DFT results

| Compound | Symmetry | System | Functional | Result |
|---|---|---|---|---|
| CaO2 | No. 71 | (100)-plane biaxial strain: -2.25%, cell clamped out of plane | DFT-r2SCAN | average nearest-neighbor distance ⟨dNN⟩ 1.785 Å; shortest center-to-vertex distance in the O coordination polyhedron 1.498 Å; distance from oxygen to the furthest atom in its first coordination sphere 1.498 Å |
| NiSrF6 | No. 148 | at the lattice parameters of CaNiF6 | DFT-PBEsol | average nearest-neighbor distance ⟨dNN⟩ 1.864 Å; average distance from the Sr site to its 6 nearest neighbors 2.463 Å |
| CdLiNaO2 | No. 12 | (001)-plane biaxial strain: +2.25%, cell clamped out of plane | DFT-HSE06 | average nearest-neighbor distance ⟨dNN⟩ 2.070 Å; shortest center-to-vertex distance in the Cd coordination polyhedron 2.147 Å; distance from cadmium to the furthest atom in its first coordination sphere 2.171 Å |
| AgK2SbO4 | No. 82 | at the lattice parameters of K2NaSbO4 | DFT-r2SCAN | average nearest-neighbor distance ⟨dNN⟩ 2.159 Å; average distance from the Ag site to its 4 nearest neighbors 2.305 Å |
| CsGeSbI6 | P312 | on the lattice of TlGeSbI6 | DFT-r2SCAN | average nearest-neighbor distance ⟨dNN⟩ 3.048 Å; average distance from the Cs site to its 6 nearest neighbors 3.615 Å |
| Sn2PtPdS8 | No. 2 | (100)-plane biaxial strain: +3.6%, cell clamped out of plane | r2SCAN+D3(BJ) | average nearest-neighbor distance ⟨dNN⟩ 2.448 Å; shortest center-to-vertex distance in the S coordination polyhedron 2.408 Å; distance from sulfur to the furthest atom in its first coordination sphere 2.604 Å |
| NbTi3C2N2 | No. 99 | at the lattice parameters of Ti3VC2N2 | DFT-r2SCAN | average nearest-neighbor distance ⟨dNN⟩ 2.086 Å; average distance from the Nb site to its 6 nearest neighbors 2.138 Å |
| In3SbP2As2 | No. 38 | at the lattice parameters of In3GaP2As2 | DFT-r2SCAN | average nearest-neighbor distance ⟨dNN⟩ 2.525 Å; average distance from the Sb site to its 4 nearest neighbors 2.621 Å |
| InHf4B2P | No. 187 | at the lattice parameters of Nb4InB2P | DFT-r2SCAN | average nearest-neighbor distance ⟨dNN⟩ 2.408 Å; d_avg (Hf site to first-shell neighbours) 2.383 Å |
| SnTlYI6 | No. 149 | at the lattice parameters of YTlGeI6 | DFT-r2SCAN | average nearest-neighbor distance ⟨dNN⟩ 3.079 Å; average distance from the Sn site to its 6 nearest neighbors 3.136 Å |
| SiC | No. 187 | -3% axial strain along [0001] at fixed cross-section | r2SCAN+rVV10 | average nearest-neighbor distance ⟨dNN⟩ 1.778 Å; shortest center-to-vertex distance in the Si coordination polyhedron 1.778 Å; distance from silicon to the furthest atom in its first coordination sphere 1.778 Å |
| chalcopyrite AlCuSe2 | - | +2.25% axial strain along [110] at fixed cross-section | DFT-HSE06 | average nearest-neighbor distance ⟨dNN⟩ 2.424 Å; shortest center-to-vertex distance in the Se coordination polyhedron 2.411 Å; distance from selenium to the furthest atom in its first coordination sphere 2.480 Å |
| WFr2OCl5 | No. 107 | (001)-plane biaxial strain: +3%, cell clamped out of plane | DFT-r2SCAN | average nearest-neighbor distance ⟨dNN⟩ 2.562 Å |
| CsMg2Cd2As3 | Pmmm | on the lattice of CsMg2Zn2As3 | DFT-r2SCAN | average nearest-neighbor distance ⟨dNN⟩ 2.772 Å; average distance from the Cd site to its 8 nearest neighbors 2.872 Å |
| bismuthinite (Bi2S3) | Pnma | +3.6% shear strain between [010] and [100] | HSE06+D3 | average nearest-neighbor distance ⟨dNN⟩ 2.625 Å; shortest center-to-vertex distance in the S coordination polyhedron 2.588 Å; distance from sulfur to the furthest atom in its first coordination sphere 3.034 Å |
| Ti7Ge | Pm-3 | on the lattice of V7Ge | DFT-PBEsol | average nearest-neighbor distance ⟨dNN⟩ 2.391 Å; d_avg (Ti site to first-shell neighbours) 2.723 Å |
| SnGe4 | Imma | +2.4% biaxial strain in the (100) plane, other dimensions held | DFT-r2SCAN | average nearest-neighbor distance ⟨dNN⟩ 2.549 Å; shortest center-to-vertex distance in the Sn coordination polyhedron 2.652 Å; distance from tin to the furthest atom in its first coordination sphere 2.659 Å |
| SnAuSr | No. 194 | at the lattice parameters of BaAuSn | DFT-r2SCAN | average nearest-neighbor distance ⟨dNN⟩ 3.046 Å; average distance from the Sr site to its 12 nearest neighbors 3.705 Å |
| Al3NPAs | No. 44 | (001)-plane biaxial strain: -3%, cell clamped out of plane | DFT-r2SCAN | average nearest-neighbor distance ⟨dNN⟩ 2.137 Å; shortest center-to-vertex distance in the N coordination polyhedron 1.976 Å; distance from nitrogen to the furthest atom in its first coordination sphere 1.980 Å |
| ZnAsSe2S | No. 2 | at the lattice parameters of ZnPSe2S | r2SCAN+D3(BJ) | average nearest-neighbor distance ⟨dNN⟩ 2.286 Å; average distance from the As site to its 4 nearest neighbors 2.290 Å |
| Cu4BP | No. 123 | at the lattice parameters of Ni4BP | DFT-r2SCAN | average nearest-neighbor distance ⟨dNN⟩ 2.129 Å; average distance from the Cu site to its 10 nearest neighbors 2.374 Å |
| TiAgCu4 | F-43m | +3% shear strain between [001] and [110] | DFT-r2SCAN | average nearest-neighbor distance ⟨dNN⟩ 2.522 Å; shortest center-to-vertex distance in the Ti coordination polyhedron 2.790 Å; distance from titanium to the furthest atom in its first coordination sphere 2.986 Å |
| HfWSe3Te | No. 156 | at the lattice parameters of WTiSe3Te | rVV10 | average nearest-neighbor distance ⟨dNN⟩ 2.692 Å; average distance from the Hf site to its 6 nearest neighbors 2.793 Å |
| Al3NiW2 | No. 166 | -4.5% axial strain along [0001] at fixed cross-section | DFT-r2SCAN | average nearest-neighbor distance ⟨dNN⟩ 2.421 Å; shortest center-to-vertex distance in the Ni coordination polyhedron 2.311 Å; distance from nickel to the furthest atom in its first coordination sphere 2.311 Å |
| AlBiO3 | C2/m | +2% biaxial strain in the (001) plane, other dimensions held | DFT-HSE06 | average nearest-neighbor distance ⟨dNN⟩ 1.926 Å; shortest center-to-vertex distance in the O coordination polyhedron 1.850 Å; distance from oxygen to the furthest atom in its first coordination sphere 2.075 Å |
| CuAuCo | No. 156 | (11-20)-plane biaxial strain: +3%, cell clamped out of plane | DFT-r2SCAN | average nearest-neighbor distance ⟨dNN⟩ 2.615 Å; shortest center-to-vertex distance in the Cu coordination polyhedron 2.566 Å; distance from copper to the furthest atom in its first coordination sphere 2.860 Å |
| SnTaV2 | No. 63 | at the lattice parameters of Ti2TaSn | DFT-r2SCAN | average nearest-neighbor distance ⟨dNN⟩ 2.693 Å; average distance from the V site to its 12 nearest neighbors 2.942 Å |
| GaB2N2P | P3m1 | on the lattice of AlB2N2P | r2SCAN+D3(BJ) | average nearest-neighbor distance ⟨dNN⟩ 1.787 Å; d_avg (Ga site to first-shell neighbours) 2.095 Å |
| BaKAs | No. 216 | at the lattice parameters of KBaP | DFT-r2SCAN | average nearest-neighbor distance ⟨dNN⟩ 3.307 Å; average distance from the As site to its 8 nearest neighbors 3.307 Å |
| GaAl2MoSc2 | No. 12 | +3.6% [010]/[100] shear strain | DFT-r2SCAN | average nearest-neighbor distance ⟨dNN⟩ 2.774 Å; shortest center-to-vertex distance in the Sc coordination polyhedron 3.044 Å; distance from scandium to the furthest atom in its first coordination sphere 3.394 Å |
| V2Sn2CGe3 | No. 25 | at the lattice parameters of Sn2Si2CGe3 | DFT-PBEsol | average nearest-neighbor distance ⟨dNN⟩ 2.304 Å; d_avg (V site to first-shell neighbours) 2.254 Å |
| GeSbSe3 | No. 160 | at the lattice parameters of GeSbTe3 | rVV10 | average nearest-neighbor distance ⟨dNN⟩ 2.853 Å; d_avg (Se site to first-shell neighbours) 2.945 Å |